Simulation summary

Formula  Space group  System  Method  Remark  Result
C-doped InAlP2 (P-4m2, 1.4×10²¹ cm⁻³, 12.5% of Al sites substituted)  -  ordered alloy, periodic array of neutral dopants, at the undoped r2SCAN lattice, site symmetry m, no spin-orbit coupling  HSE06 on r²SCAN geometries  not checked against measurements  theoretical intrinsic band gap of the host material 2.265 eV
wurtzite AlN  P63mc  Ni on Al's site, charge -2, spin 1/2, about Cs symmetry, nucleus: Ni with 4 N at 2.06 to 2.18 Å, part of the defect and with the most spin  PBEsol on HSE06 geometries  -  N↑ − N↓ in the atom's Voronoi cell 0.880 electrons
reaction NiCp(NO)* → Ni(Cp)* + NO* on Al/Ni-terminated NiAl(110) precovered with 2.1 CH3CH(CH2)CH3 per nm²  -  0.94 nm² cell  harmonic transition-state theory on rev-vdW-DF2  this method missed its lab check on clean surfaces' barriers; may be too fast, as any rise to the separated fragments isn't counted  log10 of the forward rate coefficient in s⁻¹ at 200 °C 4.8; log10 of the forward rate coefficient in s⁻¹ at 300 °C 6.3; log10 of the forward rate coefficient in s⁻¹ at 400 °C 7.3; log10 of the unblocked reaction probability per gas-surface encounter at 300 °C (no blocking by the layer) 0.0
fluorinated hexagonal (wurtzite) ZnO(10-10) with a surface F density of 11.9 nm⁻²  -  surface Zn atom (bonded to 2 F and O, and to C of the adsorbate; 1.2 Å below the adsorbate-free surface's top heavy atom) beside reacted AlMe2Cl (split into C2H6Al (on F, O and Zn) and Cl (on Zn)), coverage 0.75 per nm²  r²SCAN ΔSCF on r²SCAN+rVV10 geometries  its lab check passed, but had no case like this; the surface is metastable, as it has a lower form; other products may be lower  Zn 2p3/2 binding energy shift relative to the substrate peak 0.38 eV; Zn 2p3/2 CLS in the initial-state approximation, relative to the substrate peak -0.22 eV; final-state contribution to the Zn 2p3/2 core-level shift relative to the substrate peak 0.60 eV
a Si vacancy near the interface of SiO2 on Si0.75Ge0.25(110) strained to Si  -  8.7 Å into the Si0.75Ge0.25 from interface 1, at a site bonded to 4 Si  TASK  one site in one model; a nearby site is lower; a lower state of another sort isn't counted; the same calculation in HSE06 missed its lab check  energy of the 0/-1 transition level relative to the valence-band edge of Si0.75Ge0.25 0.38 eV; energy of the -1/-2 transition level relative to the valence-band edge of Si0.75Ge0.25 0.42 eV
α-cristobalite SiO2(101) surface with 4.9 single silanol groups/nm²  -  reaction Al-O-H* + Zr(NMe2)4 → Al-O-Zr(NMe2)3* + HNMe2 (next cycle's ligand exchange; following O-H* + AlMe3 → O-AlMe2* + CH4 and then O-AlMe2* + H2O → O-AlMe(OH)* + CH4 and then O-AlMe(OH)* + H2O → O-Al(OH)2* + CH4; the grafted Al is bonded to one O and one OH of the surface), 1.63 nm² cell  rev-vdW-DF2//r²SCAN+rVV10  r2SCAN+rVV10 missed its lab check on barriers; a lower path may exist; other bonds change too; the starting surface has a lower form  E(TS) − E(adsorbed reactants) 0.52 eV; relative energy of the TS (separated reactants = 0) -1.54 eV; reverse energy barrier from the product state before desorption 1.24 eV; overall barrier for reaction and desorption, taken as the largest uphill energy difference from any earlier to any later state 1.72 eV
molybdenum silicide MoSi2  I4/mmm  brittle cleavage on a (001) plane containing an interstitial hydrogen layer, C11b structure, 2.44 H per nm² or 1 per 4 primitive cells of the plane, neutral cell, cut between atomic planes 1.33 Å apart, with Si outermost on both sides  r²SCAN  -  traction at a rigid opening displacement of 0.25 Å 27.2 GPa; traction at a rigid opening displacement of 0.45 Å 34.3 GPa; traction at a rigid opening displacement of 0.57 Å 35.3 GPa; traction at a rigid opening displacement of 0.65 Å 35.0 GPa; traction at a rigid opening displacement of 0.9 Å 31.1 GPa; traction at a rigid opening displacement of 1.4 Å 16.9 GPa
Si(001)-2×1 surface without adsorbates  -  band of the C-H stretch of CH bonded to three Si (one mode per cell) at the reacting site after the step AsH3(g) → AsH2* + H* (at the two atoms of one dimer (bare Si and bare C)), 2.4 nm² cell  r²SCAN+rVV10  not checked against measurements; the product may have lower forms  IR intensity per cell with the field normal to the surface 0.0 km/mol
clean, distorted cubic TaN(100) surface  -  surface Ta atom (bonded to H and 5 N; 0.6 Å below the adsorbate-free surface's top heavy atom; one of 3 alike) beside intact adsorbed Si2H6, coverage 0.65 per nm²  PBEsol ΔSCF on r²SCAN+rVV10 geometries  its lab check passed, but had no case like this; the thin slab distorts; the surface is metastable, as it has a lower form; the slab is probably too thin, so it may be 0.4 eV off; its calibration, in a metal, may not carry over; at best metastable, as a reacted form is lower  Ta 4f7/2 core-level binding energy (CLBE, Fermi-level reference, aligned to one measured peak) 23.60 eV
layered hexagonal (held flat) AlN with Mg on 25% of the cation sites and Zr on 25% of the cation sites, with the dopants confined to every second basal plane  -  stress-free, Al24Mg12Zr12N48 cell  r²SCAN+rVV10  -  cell volume normalised by the number of cation sites 23.23 Å^3; ratio of the c to the a lattice parameter 1.255
Ti at the Σ19 (331)[1-10] symmetric-tilt GB of fcc Al  -  substituting for Al, 2.88 solute atoms per nm²  r²SCAN  -  minimum Ti-Al distance 2.76 Å; dilation normal to the GB plane relative to the clean GB 0.11 Å
diffusion of ruthenium in bulk copper  -  -  RPBE  the same calculation in r2SCAN missed its lab check  energy of substitutional Ru relative to the lowest-energy Ru configuration there 0.00 eV; energy of the Ru–vacancy pair on the Cu lattice sites above the Ru ground-state configuration there 0.98 eV